Q: What does rVV10 give for CsCl-type ClH4N [P-43m]?
A: The energy of formation is -0.66 eV per atom.
As measured, ClH4N (sal ammoniac, Pm-3m) has a formation enthalpy of -75.15 kcal/mol, or -0.5431 eV/atom.

Task: estimate the PBE+D3 result for chalcopyrite AlCuS2.
Answer: energy of formation -0.82 eV per atom

Task: estimate the rev-vdW-DF2 result for wurtz-stannite AgCd2GaS4.
Answer: energy of formation -0.59 eV per atom

Task: estimate the SCAN result for Nd3Ga3Ge2O10S3 [P-62c].
Answer: energy of formation -2.34 eV per atom